Computed values

r²SCAN+rVV10 predicts that RuPd (P-3m1) has a density of states within about 0.2 eV of the Fermi level of 1.105 states/eV per atom and a mean Fermi velocity of 3.860 10⁵ m/s.